Simulation summary

Formula  Symmetry  Case  Functional  Calculated smallest direct gap [eV]
MgGa2N2F2  F-43m  -  HSE06@PBE  1.372
MoTe2  -  two-dimensional (2D) nanosheet, +1% biaxial strain in its plane  HSE06 hybrid DFT  1.702